Calculations on HfTaB4 (space group #191) with the Boltzmann equation for a metal (on r2SCAN's electron-phonon coupling, with PBEsol's spin-orbit correction) yield a r2SCAN electron mean free path at 300 K, including any spin-orbit correction of 14.0 nm, a ρph(300 K) of 6.83 micro-ohm cm, a r2SCAN resistivity of a square wire of width 8 nm at 300 K, including any spin-orbit correction of 16.7 micro-ohm cm, a Drude relaxation time at 300 K (r2SCAN, with any spin-orbit correction) of 13.3 fs, a ρ_max/ρ_min over directions (r2SCAN, SOC-corrected where applicable) of 1.18 and a minimum over directions of the phonon-limited resistivity ρ at 300 K (r2SCAN, with SOC correction if any) of 6.47 micro-ohm cm. Calculations on Y4Al2O (space group #139) with phonons alone in r2SCAN, at 300 K yield a r2SCAN electron mean free path at 300 K, including any spin-orbit correction of 6.5 nm and a r2SCAN electron-phonon resistivity at 300 K, SOC-corrected where applicable of 112.04 micro-ohm cm. Calculations on W2CoB2 (space group #71) with the Boltzmann equation for a metal (on r2SCAN's electron-phonon coupling, with PBEsol's spin-orbit correction) yield a r2SCAN electron mean free path at 300 K, including any spin-orbit correction of 5.8 nm, a ρph(300 K) of 20.59 micro-ohm cm, a r2SCAN resistivity of a square wire of width 8 nm at 300 K, including any spin-orbit correction of 24.9 micro-ohm cm, a Drude relaxation time at 300 K (r2SCAN, with any spin-orbit correction) of 13.6 fs, a ρ_max/ρ_min over directions (r2SCAN, SOC-corrected where applicable) of 1.76 and a minimum over directions of the phonon-limited resistivity ρ at 300 K (r2SCAN, with SOC correction if any) of 16.05 micro-ohm cm. Calculations on CaRhIn (space group Pnma) with phonons alone in r2SCAN, at 300 K yield a r2SCAN electron mean free path at 300 K, including any spin-orbit correction of 9.1 nm and a ρph(300 K) of 18.53 micro-ohm cm. With the Boltzmann equation for a metal (on r2SCAN's electron-phonon coupling, with PBEsol's spin-orbit correction), we obtain for ScTiNi2Sn2 (space group R3m) a r2SCAN electron mean free path at 300 K, including any spin-orbit correction of 5.3 nm, a ρph(300 K) of 50.38 micro-ohm cm, a r2SCAN resistivity of a square wire of width 8 nm at 300 K, including any spin-orbit correction of 64.5 micro-ohm cm, a Drude relaxation time at 300 K (r2SCAN, with any spin-orbit correction) of 14.9 fs, a ρ_max/ρ_min over directions (r2SCAN, SOC-corrected where applicable) of 1.61 and a minimum over directions of the phonon-limited resistivity ρ at 300 K (r2SCAN, with SOC correction if any) of 44.02 micro-ohm cm. Calculations on Ca2InN (space group #63) with phonons alone in r2SCAN, at 300 K yield a r2SCAN electron mean free path at 300 K, including any spin-orbit correction of 3.8 nm and a r2SCAN electron-phonon resistivity at 300 K, SOC-corrected where applicable of 103.06 micro-ohm cm. With phonons alone in r2SCAN, at 300 K, we obtain for KBa2O (space group Cmme) a r2SCAN electron mean free path at 300 K, including any spin-orbit correction of 15.8 nm and a r2SCAN electron-phonon resistivity at 300 K, SOC-corrected where applicable of 24.45 micro-ohm cm. With phonons alone in r2SCAN, at 300 K, we obtain for LaPd3Se4 (space group Pm-3n) a r2SCAN electron mean free path at 300 K, including any spin-orbit correction of 6.1 nm and a r2SCAN electron-phonon resistivity at 300 K, SOC-corrected where applicable of 76.91 micro-ohm cm. With phonons alone in r2SCAN, at 300 K, we obtain for Ti5Si2C3 MAX phase a r2SCAN electron mean free path at 300 K, including any spin-orbit correction of 9.9 nm and a r2SCAN electron-phonon resistivity at 300 K, SOC-corrected where applicable of 18.39 micro-ohm cm. With the Boltzmann equation for a metal (on r2SCAN's electron-phonon coupling, with PBEsol's spin-orbit correction), we obtain for ScHf3 (space group #194) a r2SCAN electron mean free path at 300 K, including any spin-orbit correction of 5.0 nm, a ρph(300 K) of 47.55 micro-ohm cm, a r2SCAN resistivity of a square wire of width 8 nm at 300 K, including any spin-orbit correction of 53.1 micro-ohm cm, a Drude relaxation time at 300 K (r2SCAN, with any spin-orbit correction) of 11.0 fs, a ρ_max/ρ_min over directions (r2SCAN, SOC-corrected where applicable) of 1.02 and a minimum over directions of the phonon-limited resistivity ρ at 300 K (r2SCAN, with SOC correction if any) of 47.25 micro-ohm cm. Calculations on Zr2Si (space group #140) with phonons alone in r2SCAN, at 300 K yield a r2SCAN electron mean free path at 300 K, including any spin-orbit correction of 9.9 nm and a ρph(300 K) of 20.45 micro-ohm cm. When Zr2Si (I4/mcm) is measured, the resistivity is 49.4 μΩ cm (tetragonal). With phonons alone in r2SCAN, at 300 K, we obtain for Sc3ZnC (space group #74) a r2SCAN electron mean free path at 300 K, including any spin-orbit correction of 1.6 nm and a r2SCAN electron-phonon resistivity at 300 K, SOC-corrected where applicable of 182.86 micro-ohm cm. With the Boltzmann equation for a metal (on r2SCAN's electron-phonon coupling, with PBEsol's spin-orbit correction), we obtain for CaSc2Pt3 (space group P4/mmm) a r2SCAN electron mean free path at 300 K, including any spin-orbit correction of 9.8 nm, a r2SCAN electron-phonon resistivity at 300 K, SOC-corrected where applicable of 11.50 micro-ohm cm, a r2SCAN resistivity of a square wire of width 8 nm at 300 K, including any spin-orbit correction of 15.2 micro-ohm cm, a Drude relaxation time at 300 K of 11.5 fs, a ρ_max/ρ_min over directions (r2SCAN, SOC-corrected where applicable) of 1.10 and a minimum over directions of the phonon-limited resistivity ρ at 300 K (r2SCAN, with SOC correction if any) of 11.15 micro-ohm cm. With phonons alone in r2SCAN, at 300 K, we obtain for Tb4GaS3 (space group #221) a r2SCAN electron mean free path at 300 K, including any spin-orbit correction of 19.0 nm and a r2SCAN electron-phonon resistivity at 300 K, SOC-corrected where applicable of 19.49 micro-ohm cm. With phonons alone in r2SCAN, at 300 K, we obtain for La5Ni6In11 (space group #65) a r2SCAN electron mean free path at 300 K, including any spin-orbit correction of 7.8 nm and a r2SCAN electron-phonon resistivity at 300 K, SOC-corrected where applicable of 56.94 micro-ohm cm. Calculations on Sr5Ni2Bi (space group #140) with the Boltzmann equation for a metal (on r2SCAN's electron-phonon coupling, with PBEsol's spin-orbit correction) yield a r2SCAN electron mean free path at 300 K, including any spin-orbit correction of 2.7 nm, a r2SCAN electron-phonon resistivity at 300 K, SOC-corrected where applicable of 181.14 micro-ohm cm, a r2SCAN resistivity of a square wire of width 8 nm at 300 K, including any spin-orbit correction of 192.3 micro-ohm cm, a Drude relaxation time at 300 K of 9.9 fs, a ρ_max/ρ_min over directions (r2SCAN, SOC-corrected where applicable) of 1.87 and a minimum over directions of the phonon-limited resistivity ρ at 300 K (r2SCAN, with SOC correction if any) of 153.02 micro-ohm cm.